Computed values

Crystal  Symmetry  Method  Longitudinal speed of sound in a polycrystal [km/s]  Transverse speed of sound in a polycrystal [km/s]  Elastic Debye temperature [K]
cubic Zn2PdRu  Fm-3m, No. 225  MACE-MPA-0 (machine-learned potential)  4.798  2.525  347.7